With HSE06 + SOC, we obtain for Pd2As (space group Cmc21) a σa/τ (undoped, 300 K) of 200 ×10¹⁸ per Ω m s, a σa/τ (undoped, 600 K) of 210 ×10¹⁸ per Ω m s, a σa/τ (undoped, 900 K) of 210 ×10¹⁸ per Ω m s, an intrinsic b-axis conductivity normalised by the relaxation time τ at 300 K of 210 ×10¹⁸ per Ω m s, an intrinsic b-axis conductivity normalised by the relaxation time τ at 600 K of 200 ×10¹⁸ per Ω m s and an intrinsic b-axis conductivity normalised by the relaxation time τ at 900 K of 200 ×10¹⁸ per Ω m s.
With r²SCAN + SOC, we obtain for CuGaTeS (space group Cc) (remark: The undoped crystal's own electrons and holes change the coefficient by 10 μV/K or more up to 10¹⁸ per cm³ at 900 K, and the second set's often at heavier doping and lower temperature too. Those values hang on the gap, and on giving electrons and holes the same relaxation time. r2SCAN usually makes a gap too narrow. HSE06 gives these bands a gap of 1.55 eV) an undoped electrical conductivity over relaxation time along the best-conducting direction at 600 K of 0.00057 ×10¹⁸ per Ω m s, an undoped electrical conductivity over relaxation time along the best-conducting direction at 900 K of 0.021 ×10¹⁸ per Ω m s, a second-largest eigenvalue of the σ/τ tensor at zero doping and 600 K of 0.00053 ×10¹⁸ per Ω m s, a second-largest eigenvalue of the σ/τ tensor at zero doping and 900 K of 0.018 ×10¹⁸ per Ω m s, a smallest principal value of intrinsic σ/τ at 600 K of 0.00049 ×10¹⁸ per Ω m s and a smallest principal value of intrinsic σ/τ at 900 K of 0.018 ×10¹⁸ per Ω m s.
Calculations on Nb3S5 (space group P1) with r²SCAN + SOC (remark: The undoped crystal's own electrons and holes change the coefficient by 10 μV/K or more up to 10²⁰ per cm³ at 300 K, up to 10²⁰ at 600 K and up to 10²¹ at 900 K, and the second set's often at heavier doping and lower temperature too. Those values hang on the overlap, and on giving electrons and holes the same relaxation time. r2SCAN can close a real gap. HSE06 gives these bands no gap) yield an undoped electrical conductivity over relaxation time at 300 K of 4.7 ×10¹⁸ per Ω m s, an undoped electrical conductivity over relaxation time at 600 K of 8.2 ×10¹⁸ per Ω m s and an undoped electrical conductivity over relaxation time at 900 K of 12 ×10¹⁸ per Ω m s.
Calculations on SrP2 (space group P21/c) with HSE06 + SOC yield an undoped electrical conductivity over relaxation time at 900 K of 0.00083 ×10¹⁸ per Ω m s.
With HSE06 + SOC, we obtain for MgHfPd2Bi2 (space group I-42d) a σa/τ (undoped, 300 K) of 2.3 ×10¹⁸ per Ω m s, a σa/τ (undoped, 600 K) of 4.4 ×10¹⁸ per Ω m s, a σa/τ (undoped, 900 K) of 7.4 ×10¹⁸ per Ω m s, a σc/τ (undoped, 300 K) of 0.93 ×10¹⁸ per Ω m s, a σc/τ (undoped, 600 K) of 3.0 ×10¹⁸ per Ω m s and a σc/τ (undoped, 900 K) of 5.9 ×10¹⁸ per Ω m s.
With r²SCAN + SOC, we obtain for Li4Ba3Sn8 (space group C2/m) (remark: The undoped crystal's own electrons and holes change the coefficient by 10 μV/K or more up to 10²⁰ per cm³ at 300 K, up to 10²¹ at 600 K and up to 10²¹ at 900 K, and the second set's often at heavier doping and lower temperature too. Those values, of which some even have their sign reversed, hang on the overlap, and on giving electrons and holes the same relaxation time. r2SCAN can close a real gap. HSE06 gives these bands no gap) a smallest principal value of intrinsic σ/τ at 300 K of 25 ×10¹⁸ per Ω m s, a smallest principal value of intrinsic σ/τ at 600 K of 26 ×10¹⁸ per Ω m s and a smallest principal value of intrinsic σ/τ at 900 K of 28 ×10¹⁸ per Ω m s.
Calculations on CdIn2GeN4 (space group I-42m) with r²SCAN + SOC (remark: The undoped crystal's own electrons and holes change the coefficient by 10 μV/K or more up to 10¹⁹ per cm³ at 600 K and up to 10²⁰ at 900 K, and the second set's often at heavier doping and lower temperature too. Those values, of which some even have their sign reversed, hang on the gap, and on giving electrons and holes the same relaxation time. r2SCAN usually makes a gap too narrow. HSE06 gives these bands a gap of 1.16 eV) yield a σa/τ (undoped, 300 K) of 0.00029 ×10¹⁸ per Ω m s, a σa/τ (undoped, 600 K) of 0.093 ×10¹⁸ per Ω m s, a σa/τ (undoped, 900 K) of 0.71 ×10¹⁸ per Ω m s, a σc/τ (undoped, 300 K) of 0.00037 ×10¹⁸ per Ω m s, a σc/τ (undoped, 600 K) of 0.11 ×10¹⁸ per Ω m s and a σc/τ (undoped, 900 K) of 0.83 ×10¹⁸ per Ω m s.
With HSE06 + SOC, we obtain for Ag2In2TeS3 (space group C2) an undoped electrical conductivity over relaxation time at 900 K of 0.0019 ×10¹⁸ per Ω m s.